## magnesium manganese selenide Mg4MnSe5 (#8)
r²SCAN+rVV10 and HSE06 results
remark: signs depend on the cell's orientation
piezoelectric strain coefficient d11: 4.8 pC/N
piezoelectric strain coefficient d12: -1.8 pC/N
piezoelectric strain coefficient d13: -3.0 pC/N
piezoelectric strain coefficient d15: 3.6 pC/N
piezoelectric strain coefficient d24: -8.4 pC/N
piezoelectric strain coefficient d26: -3.9 pC/N